According to PET-MAD-S 1.6 (machine-learned potential), monoclinic HgZn2SSe2 [Cm] has a heat of formation of -0.68 eV per atom. According to BEEF-vdW, a Mg_{Ag} center in tetragonal Ag2CuSbSe4 [I-42m] (1/8 substitution) has a substitution energy E_sub of -2.10 eV. At the HSE06 hybrid DFT level, Sb substituting for Ru in RuB2 [Pmmn] (25% Sb) shows a density of states N(E) averaged over approximately E_F ± 0.4 eV of 0.218 states/eV per atom. According to r²SCAN+D3(BJ), a Ge_{P} center in monoclinic MgSnP2O8 [C2/m] (1/6 substitution) has a total magnetic moment per cell of 1 μ_B and a largest on-site spin moment of 0.656 μ_B. At the BEEF-vdW level, Cu substituting for Cr (12-fold site) in Cr [Pm-3n] (1 in 32) (remark: doubtful: it includes the strain energy of another functional's geometry) shows a substitution energy E_sub of 0.83 eV. At the SOGGA level, a Hf_{Zr} center in tetragonal ZrAgIn2 [P4/mmm] (1/8 substitution) (remark: doubtful: it includes the strain energy of another functional's geometry) shows a substitution energy E_sub of 0.50 eV. At the HISS level, the tetragonal PdNi4Cu4(100) surface [I4/mmm] (7.6 Å thick) shows a calculated bandgap energy of 0.00 eV. At the HSE06 hybrid DFT level, a film with its surfaces parallel to the (11-20) planes of NiCuAl3 (about 8 Å thick, with indium in place of the outermost aluminum) (remark: doubtful) shows a density of states N(E) averaged over approximately E_F ± 0.2 eV of 0.416 states/eV per atom. At the r2SCAN meta-GGA level, a Sn_{Sc} (q = 0) center (14-fold site) in rhombohedral Sc4RuRh2Sn [R-3m] (vs. pure elements, 32 atoms/cell) shows a formation enthalpy of 0.75 eV. According to PET-OMat-S (machine-learned potential), cubic Cr4AgZnSe8 [F-43m] has a compression modulus of 69 GPa. According to HISS, the tetragonal ordered GaP0.5Sb0.5(110) surface [I-42d] (12.3 Å thick) has an ionization energy of 5.53 eV. At the HISS level, the (100) surface of GaAl4PSb4 [Imm2] (8.5 Å film) shows an ionization energy of 5.67 eV. At the PBEsol+DMFT level, triclinic Ti10ON [P-1] shows a largest paramagnetic-state d-shell local moment at long times of 0.134 μ_B, a maximum short-time (τ = 0) d-shell moment of 1.652 μ_B and an effective mass enhancement of 1.236. At the r²SCAN+D3(BJ) level, a V_{As} (q = 0) center (site 3 of 6) in monoclinic GaAl6As6Sb [Cm] (supercell size: 42 atoms) shows a total magnetic moment per cell of 1 μ_B and a largest on-site spin moment of 0.109 μ_B. According to DFT (PBEsol), monoclinic NiAgCu3 [Cm] has a cell volume per atom of 12.3 Å³/atom. According to HISS, a Cl_{O} center (5-fold site) in orthorhombic Na2AuCoO4 [Amm2] (1/16 substitution) (remark: not the ground state) has a calculated widest gap in the density of states around E_F of 3.804 eV, a calculated E_gap (HOMO-LUMO) of 3.804 eV, a total magnetic moment per cell of 9 μ_B and a largest on-site spin moment of 2.588 μ_B.